We ran r2SCAN+rVV10 on the reaction Ga-O + H2S → Ga-SH + H-O of one molecule with one Ga-O bond in amorphous Ga2O3 (at one 2.01 Å bond picked as typical, with the attacked Ga bonded to 6 O, and the leaving O to 3 Ga at angles of 107° and 131° to the bond) (remark: barely checked against measurements; a learned potential made the glass; other bonds change too; probably about 0.2 eV too low, to judge by coupled cluster on molecules; the search is unsure in glasses with a metal) and found that its barrier height ΔE‡ relative to the infinitely separated molecule and glass is 2.67 eV and its E_TS − E(lowest state of the molecule beside the bond) is 0.26 eV.
We ran rev-vdW-DF2 on r2SCAN+rVV10 geometries on the reaction Si-Si + NH3 → Si-NH2 + H-Si of one molecule with one Si-Si bond in non-crystalline SiOₓ of composition x = 1.75 (Si40O70 cell) (3 typical bonds, averaged) (remark: barely checked against measurements; the glass is a bond-switching model; probably about 0.2 eV too low, to judge by coupled cluster on molecules; many such bonds gave no path; at some sites the search may have missed a lower form) and found that its barrier height ΔE‡ relative to the infinitely separated molecule and glass is 2.82 eV.
When the etch step (*O)3SiCl + HCl(g) + H2O(g) → (*O)2SiCl2 + *OH + H2O(g) (HCl breaking the Si-O back bond, with H2O as the proton's relay) on α-cristobalite SiO2(101) with 4.9 single silanols per nm² (1.63 nm² cell) is calculated with HSE06-D3(BJ)//r2SCAN+rVV10 with a ωB97M-V cluster correction (remark: r2SCAN+rVV10 missed its lab check on barriers; a higher saddle may lie on the way; a lower path may exist), the TS energy relative to isolated reactants is 1.01 eV and the energy barrier for the back reaction from the adsorbed product complex is 0.41 eV.
When the etch step (*O)2(*SiCl)SiCl + Cl(g) → (*O)2SiCl2 + *SiCl• (Cl• breaking the Si-Si dimer bond; O inserted in two of its back bonds) on Si(100)(2×1)-Cl, one Cl atop each dimer atom (lateral cell area of 1.18 nm²) is calculated with r2SCAN+rVV10 (remark: this method missed its lab check on barriers; a lower path may exist; semilocal DFT tends to lower or remove radicals' barriers; without the halogen atom's spin-orbit coupling), the transition state energy with respect to the separated reactants is 0.05 eV.
When the reaction Si-O + H2 → Si-H + H-O of one molecule with one Si-O bond in ZrSiO4 with an amorphous structure (local geometry of one site picked for a low-energy final state: 1.67 Å bond from the attacked Si (4 O ligands) to the leaving O (bound to 1 Si and 2 Zr, angles to the bond 98° and 105°)) is calculated with PBE0-D3(BJ) on r2SCAN+rVV10 geometries (remark: barely checked against measurements; a learned potential made the glass; probably about 0.2 eV too low, to judge by coupled cluster on molecules; the search is unsure in glasses with a metal), the barrier height ΔE‡ relative to the infinitely separated molecule and glass is 1.69 eV and the E_TS − E(lowest state of the molecule beside the bond) is 1.80 eV.
When the reaction Nb-O + H2S → Nb-SH + H-O of one molecule with one Nb-O bond in Nb2O5 with an amorphous structure (for cleavage of one 2.01 Å bond selected for a low transition-state energy, where the attacked Nb has 5 O neighbors and the departing O has 2 Nb neighbors, with an Nb–O–Nb angle of 151°) is calculated with PBE0-D3(BJ) on r2SCAN+rVV10 geometries (remark: barely checked against measurements; a learned potential made the glass; other bonds change too; probably about 0.2 eV too low, to judge by coupled cluster on molecules; the search is unsure in glasses with a metal; the attacked bond doesn't fully break), the barrier height ΔE‡ relative to the infinitely separated molecule and glass is 0.14 eV and the E_TS − E(lowest state of the molecule beside the bond) is 0.46 eV.
We ran r2SCAN on r2SCAN+rVV10 geometries on the reaction Si-H + H2S → Si-SH + H2 of one molecule with one Si-H bond in a-SiC:H (42 at.% H, Si40C44H60) (a single 1.49 Å bond taken as typical, Si under attack has 2 Si–H and 2 Si–C bonds, leaving H is bonded to 1 Si) (remark: barely checked against measurements; the glass is a bond-switching model; probably about 0.2 eV too low, to judge by coupled cluster on molecules) and found that its barrier height ΔE‡ relative to the infinitely separated molecule and glass is 2.76 eV and its E_TS − E(lowest state of the molecule beside the bond) is 2.10 eV.
We ran r2SCAN on r2SCAN+rVV10 geometries on the reaction Si-H + HBr → Si-Br + H2 of one molecule with one Si-H bond in amorphous SiCN:H dielectric whose H atomic fraction is 21% (represented by Si46N32C26H28) (3 typical bonds, averaged) (remark: barely checked against measurements; the glass is a bond-switching model; this glass's gap and easiest reactions may be those of defects; probably about 0.2 eV too low, to judge by coupled cluster on molecules; many such bonds gave no path) and found that its barrier height ΔE‡ relative to the infinitely separated molecule and glass is 1.66 eV and its E_TS − E(lowest state of the molecule beside the bond) is 0.66 eV.